DFT results

Calculations on a surface Ga atom (bonded to 4 O, and to N of the adsorbate; 2.0 Å below the adsorbate-free surface's top heavy atom) beside intact adsorbed Hf(NMe2)4 on InGaZnO₄ (amorphous, bare surface) (at a coverage of 0.86/nm²) with HSE06 ΔSCF on r2SCAN+rVV10 geometries (remark: its lab check passed, but had no case like this; one small patch, and a learned potential made the glass; partly dissociated, with a bond stretched by over 18%; its calibration, in a metal, may not carry over) yield a core-level Ga 2p3/2 binding energy (from the vacuum level of the adsorbate-free surface, calibrated to one measured line) of 1123.22 eV.